Simulation summary

Q: What does r2SCAN+U give for the Cs₃MnO₃(010) surface (P1̄, no. 2) (top layer Cs, then Cs and 2 O, from the bulk band edges) (remark: The ionisation energy lies outside the usual range, so it may be wrong)?
A: The ionization potential is 1.3 eV.

Q: What does r2SCAN give for the Rb₂PtC₂(101̄0) surface (P3̄m1, no. 164) (top layer Rb, then PtC₂, from the bulk band edges) (remark: The ionisation energy lies outside the usual range, so it may be wrong)?
A: The ionization potential is 1.8 eV.

Q: What does r2SCAN give for the (011) surface of Gd2W4O15 (P21/c) (ending in O over 2 O, from the bulk band edges)?
A: The ionization potential is 8.2 eV.

Q: What does HSE06 give for the CaHfSiO₅(110) surface (C2/c, no. 15) (top layer O, then CaSiO, O and O, from the bulk band edges)?
A: The ionization potential is 7.9 eV.

Q: What does r2SCAN give for the AgCu₃O₂(0001) surface (R3̄m, no. 166) (top layer O, then AgCu₃, from the bulk band edges)?
A: The ionization potential is 5.1 eV.

Q: What does HSE06 give for the SrSi₂O₅(001) surface (Cmce, no. 64) (top layer Sr, then 2 O, from the bulk band edges)?
A: The ionization potential is 5.8 eV.

Q: What does r2SCAN+rVV10 give for the beta-arsenic(III) telluride(011̄11) surface (R3̄m, no. 166) (top layer Te, then As, from the bulk band edges)?
A: The ionization potential is 4.8 eV.

Q: What does HSE06 give for the ZnMn₂F₆(001) surface (P4₂/mnm, no. 136) (top layer ZnF₂, then MnF₂, from the bulk band edges)?
A: The ionization potential is 6.8 eV.

Task: estimate the HSE06 result for the (112) surface of MgCrO4 (Cmcm) (ending in O over O, from the bulk band edges).
Answer: ionization potential 9.1 eV

Q: What does HSE06 give for the Pb₃SnTe₄(110) surface (P4/mmm, no. 123) (top layer Pb₃SnTe₄, then Pb₃SnTe₄, from the bulk band edges)?
A: The ionization potential is 4.3 eV.

Task: estimate the HSE06 result for the CsAg₃Se₂(201̄) surface (C2/m, no. 12) (top layer Ag, then AgSe, from the bulk band edges).
Answer: ionization potential 4.6 eV

Q: What does HSE06 give for the (010) facet of KNb₃O₈ (potassium triniobate) (Cmcm, no. 63) (top layer K, then 2 O, from the bulk band edges)?
A: The ionization potential is 6.7 eV.